ordered InAs0.4Sb0.6 (space group No. 44), (100) slab, 9.0 Å thick layer by DFT-PBEsol => E_surf 0.5 J/m2
PbB2Se4 (space group No. 97), (100) slab, 11.1 Å thick layer by DFT-PBEsol => E_surf 0.2 J/m2